Computed values

| Compound | Case | Functional | Remark | Peak depth of the impinging He relative to the slab's highest atom (negative on the vacuum side) [Å] | Minimum over time of the distance from the projectile to the nearest W atom [Å] | Energy of the most energetic W recoil in the target [eV] |
|---|---|---|---|---|---|---|
| pristine W(100) | one impact of a neutral 15 eV He atom, incident along the normal, on a line that passes 1.36 Å from W at the top and 1.23 Å from W 1.5 Å below the top, slab at 0 K | r2SCAN molecular dynamics | one trajectory, not a mean | 0.84 | 1.22 | 0.64 |